Computed values

r2SCAN run on trigonal YOF, Si on the F site (remark: this charge state isn't settled) finished: distance from the Si atom to its nearest neighbour, O (charge +5) = 1.71 Å, displacement of the Si atom from the lattice site (charge +5) = 2.01 Å, distance from the Si atom to its nearest neighbour, O (charge +3) = 1.71 Å, displacement of the Si atom from the lattice site (charge +3) = 2.34 Å, distance from the Si atom to its nearest neighbour, O (charge 0) = 1.82 Å, displacement of the Si atom from the lattice site (charge 0) = 1.73 Å
r2SCAN+rVV10 run on Si dangling bond back-bonded to three O atoms near the SiO₂/Si(110) interface, 4.3 Å into the amorphous SiO2 from interface 2, total charge 0, reaction: Si• + HF → Si-F + H (remark: one path at one site in one model; the released atom ends up bonded, not free; may include a change elsewhere in the stack; the reactants have a lower arrangement; not checked against measurements) finished: forward barrier = 0.25 eV
ωB97X-D3(BJ) run on gaseous In(NCO)3⁺, doublet, cation of: tris(isocyanato)indium finished: shortest In-N distance (center to ligand) = 1.938 Å, longest In-N distance (center to ligand) = 2.261 Å, smallest N-In-N angle = 96 degrees, largest N-In-N angle = 167 degrees
r2SCAN run on non-crystalline In–Ga–Zn oxide with [In]:[Ga]:[Zn] = 3:1:1, In atom (neighbours O at 2.07, 2.10, 2.11, 2.11 and 2.22 Å; nearest metal Ga at 3.18 Å), defect-free, quenched sample 2 (remark: not checked against measurements; a learned potential made the glass) finished: initial-state In 1s binding-energy shift (relative to its element's mean in the defect-free film) = -0.03 eV
rev-vdW-DF2 run on AlHI adsorbed on the Al/Ni-terminated NiAl(110) surface finished: shortest bond from adsorbate Al to surface Ni = 2.33 Å, shortest bond from adsorbate Al to surface Al = 2.81 Å, shortest bond from adsorbate H to surface Ni = 1.56 Å, Al-H bond length within the adsorbate = 1.87 Å, Al-I bond length within the adsorbate = 2.48 Å
RPBE at r2SCAN's lattice run on alpha-quartz SiO₂, H–Zr defect pair (Hᵢ–Zr_Si), charge +1, C1 symmetry, local vibrational mode: the only one, mainly a stretch of O-H (remark: rough, as the stretch pulls hard on its neighbours) finished: harmonic wavenumber = 3252 cm-1
transition-state theory on HSE06-D3(BJ)//r2SCAN+rVV10 run on amorphous HfO₂ with 6.7 OH/nm², H2 adsorbed on a full inhibitor layer of trimethoxy(propyl)silane (bound by Si(nPr)(OMe)3 + H* → SiC5H13O2* + CH4O; 2.5 per nm²), 1.19 nm² cell, gas at 10 Pa (remark: r2SCAN+rVV10 missed its lab check on layers' densities and losses; one patch of a glass that a learned potential made; the reference surface relaxed to a lower form) finished: log10 of the equilibrium fractional coverage by the intact molecule, ignoring reactions (250 °C) = -6.7
ωB97M-V//ωB97X-D3(BJ) run on gas-phase dissociation ZnEtI⁺ → ZnI + C2H5⁺ (remark: not checked against measurements) finished: dissociation energy at 0 K = 1.69 eV
unimolecular rate theory on PBE0-D3(BJ) run on gaseous Ru(dmpd)2, 10 Pa in 100 Pa of N2, dmpd: 2,4-dimethylpentadienyl (remark: the same calculation in ωB97M-V missed its lab check on main-group rates) finished: log10 of an upper bound on the total one-step unimolecular decomposition rate in s⁻¹ (100 °C) = -32.9, log10 of an upper bound on the total one-step unimolecular decomposition rate in s⁻¹ (200 °C) = -21.3, log10 of an upper bound on the total one-step unimolecular decomposition rate in s⁻¹ (300 °C) = -13.8, log10 of an upper bound on the total one-step unimolecular decomposition rate in s⁻¹ (400 °C) = -8.5, temperature at which an upper bound on the total one-step unimolecular decomposition rate reaches 0.01 s⁻¹ = 595 °C
optB88-vdW//rev-vdW-DF2 run on CCN on Ru(0001) (remark: the same calculation in rev-vdW-DF2 missed its lab check) finished: formation energy (against CH4(g), NH3(g) and H2(g)) = 3.41 eV
binary-encounter-Bethe (BEB) theory on Hartree-Fock orbitals with an ωB97M-V threshold run on gaseous Ta(OEt), name: ethoxotantalum (remark: not checked against measurements; Hartree-Fock's electronic state may differ from DFT's) finished: total electron-impact ionization cross section at 8 eV = 0.451 Å², total electron-impact ionization cross section at 10 eV = 1.60 Å², total electron-impact ionization cross section at 12 eV = 2.67 Å², total electron-impact ionization cross section at 15 eV = 4.14 Å², total electron-impact ionization cross section at 20 eV = 6.62 Å², total electron-impact ionization cross section at 30 eV = 9.89 Å²
ωB97X-D3(BJ) run on gaseous BClBr2, name: dibromochloroborane finished: Hirshfeld charge on the B atom = 0.11 e, Hirshfeld charge on the Cl atom = -0.04 e, Hirshfeld charge on each Br atom = -0.04 e
r2SCAN run on non-crystalline In–Ga–Zn oxide with [In]:[Ga]:[Zn] = 3:1:2, Zn atom (bonded to 4 O; 3.66 Å from the defect) at an O vacancy (charge 0; the missing O was bonded to 3 In and 1 Zn; nearest metals Zn at 1.6 Å, In at 1.9 Å, In at 2.5 Å, In at 2.9 Å and In at 3.1 Å) (remark: not checked against measurements; a learned potential made the glass; it may ionize in a larger cell; with the core hole its sign may differ) finished: initial-state Zn 1s binding-energy shift (relative to its element's mean in the defect-free film) = 0.19 eV, initial-state Zn 1s binding-energy shift (relative to the same atom without the defect) = 0.67 eV
a collision-limit estimate on ωB97M(2)//PBE0-D3(BJ) run on gas-phase reaction [RhCl(CO)2]2 → 2 RhCl(CO)2 (remark: not checked against measurements) finished: log10 of an upper bound on the high-pressure rate constant in s⁻¹ (200 °C) = -8.8, log10 of an upper bound on the high-pressure rate constant in s⁻¹ (300 °C) = -3.7, log10 of an upper bound on the high-pressure rate constant in s⁻¹ (400 °C) = -0.1
PBEsol run on Te substituting for Cu at the Σ5 (310)[001] symmetric tilt grain boundary in fcc Cu, one Te atom per 0.20 nm² of boundary, pulled along its normal at 0 K with the lateral lattice held, 40-site bicrystal 3.6 Å across at its narrowest with boundaries 12 Å apart, strain counted from the clean bicrystal's length, tension positive finished: normal stress (at 16.5% strain) = 12.4 GPa, normal stress (at 17.25% strain) = 12.4 GPa
B3LYP-D4/C-PCM with no outer waters run on uncharged aqueous species [VO(C₂H₃O₂)(OH)₂(H₂O)], distorted octahedral, singlet, ligand bound by 2 carboxyl O; ligand, in any protonation state: acetate finished: highest harmonic wavenumber = 3837 cm-1